DFT results

r2SCAN run on WPbSiN4 (P63) finished: density = 7.05 g/cm³, energy above competing phases = 133 meV/atom, cohesive energy = 5.47 eV/atom
r2SCAN+rVV10 run on nitrosonium hexafluorophosphate (P1) finished: density = 2.85 g/cm³, cohesive energy = 3.98 eV/atom
r2SCAN run on Ta3B8 (P6/mmm) finished: density = 9.92 g/cm³, energy above competing phases = 75 meV/atom, cohesive energy = 7.26 eV/atom, states at Fermi level = 0.23 per eV per atom
HSE06 run on NiNa2Si17 (Imma) finished: density = 2.45 g/cm³, energy above competing phases = 43 meV/atom
r2SCAN run on BaPbTi2O6 (Amm2) finished: density = 6.95 g/cm³, energy above competing phases = 7 meV/atom, cohesive energy = 6.10 eV/atom
r2SCAN+rVV10 run on PbSr2SbO6 (P21/c) finished: density = 6.93 g/cm³, energy above competing phases = 37 meV/atom, cohesive energy = 4.92 eV/atom, states at Fermi level = 0.19 per eV per atom
r2SCAN run on Ti2Nb2In (P4/nmm) finished: density = 7.23 g/cm³, cohesive energy = 5.05 eV/atom, states at Fermi level = 1.046 per eV per atom
r2SCAN+rVV10 run on CoTiLiGe (F-43m) finished: density = 6.44 g/cm³, cohesive energy = 4.41 eV/atom
r2SCAN+rVV10 run on ordered Mg0.75Hg0.25Te (P-4m2) finished: density = 4.83 g/cm³, energy above competing phases = 8 meV/atom, cohesive energy = 2.83 eV/atom
r2SCAN+rVV10 run on Cs2Si2Te5 (P213) finished: density = 4.21 g/cm³, energy above competing phases = 33 meV/atom, cohesive energy = 3.22 eV/atom
rev-vdW-DF2 run on Y2N (R-3m) finished: density = 5.15 g/cm³, energy above competing phases = 61 meV/atom, states at Fermi level = 0.71 per eV per atom
rev-vdW-DF2 run on Ge4AsTe4 (Cm) finished: density = 6.01 g/cm³, energy above competing phases = 24 meV/atom
r2SCAN+rVV10 run on tantalum diantimonide (C2/m) finished: density = 10.46 g/cm³, energy above competing phases = -69 meV/atom, cohesive energy = 4.85 eV/atom, states at Fermi level = 0.11 per eV per atom
r2SCAN run on K4CaC3N6 (R-3m) finished: density = 2.28 g/cm³, energy above competing phases = -12 meV/atom, cohesive energy = 4.81 eV/atom
r2SCAN+U run on PtMnO4 (Fdd2) finished: density = 8.68 g/cm³
r2SCAN+rVV10 run on ThTe2S (Cmcm) finished: density = 7.71 g/cm³, energy above competing phases = 195 meV/atom, cohesive energy = 4.90 eV/atom, states at Fermi level = 0.32 per eV per atom
r2SCAN run on SnHf3 (P63/mmc) finished: density = 12.65 g/cm³, energy above competing phases = 36 meV/atom, cohesive energy = 5.84 eV/atom, states at Fermi level = 0.68 per eV per atom
r2SCAN run on Al2MgSiN4 (Pc) finished: density = 3.21 g/cm³, energy above competing phases = 27 meV/atom, cohesive energy = 5.56 eV/atom
r2SCAN run on In2MoO6 (P321) finished: density = 6.37 g/cm³, energy above competing phases = 53 meV/atom, cohesive energy = 4.97 eV/atom
r2SCAN run on TlSrHfTaO6 (P4/nmm) finished: density = 9.16 g/cm³, energy above competing phases = 1 meV/atom, cohesive energy = 6.60 eV/atom
r2SCAN run on Mo2VCa2Rb2CsO12 (C2/c) finished: density = 3.56 g/cm³, cohesive energy = 5.41 eV/atom
r2SCAN run on BaAl2O4 (P1) finished: density = 4.11 g/cm³, cohesive energy = 6.25 eV/atom [measured: BaAl2O4 (P63): density 3.99 g/cm³]
r2SCAN run on Ta3Zr3C (Fd-3m) finished: density = 10.72 g/cm³, energy above competing phases = 124 meV/atom, cohesive energy = 7.13 eV/atom, states at Fermi level = 1.21 per eV per atom
r2SCAN run on Cr3NaTe3 (P63/m) finished: density = 5.31 g/cm³, energy above competing phases = 78 meV/atom, cohesive energy = 3.10 eV/atom
r2SCAN+rVV10 run on ZrCuTlSe3 (Cmcm) finished: density = 7.04 g/cm³, energy above competing phases = -24 meV/atom, cohesive energy = 4.45 eV/atom
r2SCAN run on MnLa3ON4 (I4/mcm) finished: density = 6.89 g/cm³, energy above competing phases = -45 meV/atom, cohesive energy = 5.84 eV/atom
r2SCAN+rVV10 run on SnPt4S6 (R-3m) finished: density = 6.86 g/cm³, energy above competing phases = 172 meV/atom, cohesive energy = 4.58 eV/atom, states at Fermi level = 0.12 per eV per atom
r2SCAN+U run on NiCsO2 (I-42d) finished: density = 5.27 g/cm³, energy above competing phases = 79 meV/atom
r2SCAN+U run on FeCuPrBaO5 (P4mm) finished: density = 6.55 g/cm³, energy above competing phases = -7 meV/atom
optB86b-vdW run on MgTeSe (Pmn21) finished: density = 4.82 g/cm³, energy above competing phases = 177 meV/atom
r2SCAN+U run on V2GaO4F (C2/m) finished: density = 4.51 g/cm³, energy above competing phases = 69 meV/atom
r2SCAN run on NbC6 (R-3m) finished: density = 4.91 g/cm³, energy above competing phases = 868 meV/atom, cohesive energy = 6.76 eV/atom, states at Fermi level = 0.16 per eV per atom